Q: What does DFT-PBEsol give for As1 Ga6 P5 [C222] (uniaxial strain ∥ [010]: -1.6%)?
A: The volume is 20 Å³/atom.